DFT results

formula, space group, case, theory, remark, result, measured
Mg-Ga-Al compound Mg2Ga2Al3, No. 12, -, r²SCAN+D3(BJ), -, electronic density of states near the Fermi level (within about 0.2 eV) 0.263 states/eV per atom, -
Hf2TaSSe5, -, "neutral S-on-Se antisite (site 2 of 5) in a sheet, 27-atom cell", r²SCAN, -, thickness excluding van der Waals radii 3.212 Å; average nearest-neighbor outward relaxation at the defect site -0.031 Å; maximum change in position of a host atom 0.061 Å, -
calcium lanthanum telluride Ca6LaTe8, No. 139, -, r²SCAN, -, electronic density of states near the Fermi level (within about 0.4 eV) 0.390 states/eV per atom, -
Mn-Fe-Sn compound MnFeSn4, No. 97, "(100) surface plane, slab thickness = 12.9 Å", HISS, doubtful: it includes the strain energy of another functional's geometry, surface energy 0.81 J/m^2, -
calcium palladium oxide Ca4PdO6, No. 167, "Mg_Ca center (6-fold site), site fraction 1/16", r²SCAN, -, energy of substitution 0.65 eV, -
Co-Pd-Ni compound CoPd4Ni3, No. 156, "(11-20) surface plane, slab thickness = 3.9 Å", r²SCAN, -, electronic density of states near the Fermi level (within about 0.2 eV) 1.013 states/eV per atom; near-EF spin polarization -63.27 %; maximum site-projected spin moment 2.232 μ_B, -
OsAl, Pm-3m, "(110) surface, 6.4 Å film", HSEsol, -, theoretical bandgap energy 0.00 eV, "bulk OsAl (Pm-3m): band gap 0 eV (a metal, no gap)"
gold silver germanide Au6Ag2Ge, No. 65, -, GGA-PBEsol, -, atomic volume 17.3 Å³ per atom, -
HfSeH2, No. 166, "two-dimensional crystal, number of layers: 2", r²SCAN+rVV10, -, hole effective mass mh* harmonically averaged over directions 0.462 m_e, -
titanium selenide Ti5Se4, No. 87, "Bi_Ti center (7-fold site), 6.67% Bi doping", HSE, -, electronic density of states near the Fermi level (within about 0.4 eV) 0.445 states/eV per atom, -
Co-Pt-Ni compound Co3Pt4Ni, No. 139, "(100) surface plane, slab thickness = 5.7 Å", HISS, -, work function φ 4.88 eV, -
Ga5N2P2Sb, No. 160, "(11-20) surface plane, slab thickness = 7.3 Å", HSE, -, theoretical bandgap energy 0.63 eV, -
La2Cu4As3P, Amm2, -, r²SCAN, -, average distance between As and its 4 nearest neighbours 2.460 Å, -
titanium tantalum chromium nitride Ti4Ta3CrN6, No. 12, -, PBEsol+DMFT, -, maximum long-time d-shell magnetic moment in the paramagnetic phase 0.877 μ_B; maximum instantaneous local moment of a d shell 2.130 μ_B; mass enhancement factor 1.395, -
Cr, Im-3m, "(311) surface, 3.8 Å film", r²SCAN, doubtful, magnetization M 0.53 μB/atom, -
cesium aluminum telluride CsAlTe2, No. 140, "(100) surface plane, slab thickness = 13.4 Å", r²SCAN, -, theoretical smallest valence-to-conduction band gap at the same k-point 2.556 eV, -
Y8Ge5Te, No. 82, "C_i (q = 0) center, periodic cell with 28 atoms", HSE12s, -, electronic density of states near the Fermi level (within about 0.4 eV) 0.441 states/eV per atom, -
beryllium zinc selenide Be2Zn3Se5, No. 160, "(11-20) surface plane, slab thickness = 7.7 Å", r²SCAN, -, E_vac − E_VBM 6.10 eV, -
Fe-Co-Ni compound FeCoNi2, No. 164, "Fe_Co (q = 0) center, periodic cell with 36 atoms", r²SCAN, -, electronic density of states near the Fermi level (within about 0.4 eV) 0.895 states/eV per atom; near-EF spin polarization -67.36 %; total magnetization of the cell 55.48 μ_B; maximum site-projected spin moment 3.042 μ_B, -
alpha-ruthenium tetraphosphide, No. 14, -, HSEsol, -, theoretical bandgap energy 1.47 eV, "band gap 0.38 eV (r, CdP4 type, powder, 300 to 500 K, thermal gap, twice the resistivity activation energy, resistivity vs temperature)"
gold copper germanide Au2Cu8Ge, No. 12, "(110) surface plane, slab thickness = 9.6 Å", r²SCAN, -, surface energy 1.38 J/m^2, -
WO3, P4/nmm, "Au substituting for W, 1 in 8", GGA-PBEsol, -, theoretical largest Eg near the Fermi energy 0.265 eV; theoretical energy separation between the highest filled and lowest empty states 0.000 eV, "undoped WO3 (monoclinic, P21/c): band gap 2.8 eV"
Ge8SSe2Te5, No. 1, "v_Te (q = 0) center (site 3 of 5), periodic cell with 48 atoms", GGA-PBEsol, -, average nearest-neighbor outward relaxation at the defect site -0.247 Å; maximum change in position of a host atom 0.739 Å, -
Ba-Mg-In compound Ba2Mg6In, No. 12, "(100) surface plane, slab thickness = 21.2 Å", r²SCAN, -, avg. NN distance rNN 3.102 Å; vertical distance between the film's topmost and bottommost nuclei 19.59 Å; shortest interatomic contact 2.858 Å, -